Calculated properties

Crystal & Symmetry & Theory & Result \\
\hline
Cs5HBr4 & I4/mmm & r²SCAN+rVV10 & Cs–H nearest-neighbor distance 3.30 Å; Cs–Br nearest-neighbor distance 3.51 Å \\
ScMg4Pd5 & P4/mmm & r2SCAN & Mg–Pd nearest-neighbor distance 2.73 Å; Sc–Pd nearest-neighbor distance 2.79 Å \\
V3Ru2Ga2 & R-3m & r2SCAN & V–Ru nearest-neighbor distance 2.44 Å; Ru–Ga nearest-neighbor distance 2.59 Å \\
La8GaBi5 & I-4 & r²SCAN+rVV10 & La–Ga nearest-neighbor distance 3.10 Å; La–Bi nearest-neighbor distance 3.25 Å \\